Crystal  Method  Remark  Result
KNbO<sub>3</sub>/Ag<sub>0.5</sub>K<sub>0.5</sub>TaO<sub>3</sub> heterojunction, coherently strained to (001)-oriented KNbO<sub>3</sub>  a dielectric-dependent hybrid+SOC  this method failed a lab check: barrier for electrons  CBO (Ag0.5K0.5TaO3 − KNbO3) 0.750 eV
cubic CoSi<sub>2</sub>(111) deposited on rhombohedral KNdTe<sub>2</sub>(10-14)  r2SCAN+rVV10 with HSE06 band edges  this method failed a lab check: a barrier's change between two metals on one substrate; 4f levels left out  Schottky barrier height for electrons 0.88 eV; Schottky barrier height for holes 0.70 eV
BaO-terminated BaZrO<sub>3</sub>(001) with a Pd(001) overlayer  r2SCAN+rVV10  -  vertical distance across the interface 2.37 Å
monoclinic TaSb<sub>2</sub>(10-1)/cubic Rb<sub>2</sub>S(111)  r2SCAN+rVV10  -  d<sub>min</sub> (film–substrate) 2.54 Å; interfacial dipole energy 2.63 eV